HSE06 gives a regular C-C bond near the interface of SiO2 on the polar faces of 4H-SiC (model 4) (1.1 Å into the 4H-SiC from interface 1, the Si face, (0001), of 4H-SiC against SiO2, at a site bonded to 1 C + 3 Si) (remark: one site in one model) a shortest distance across the site, C-C (charge state -1) of 1.53 Å.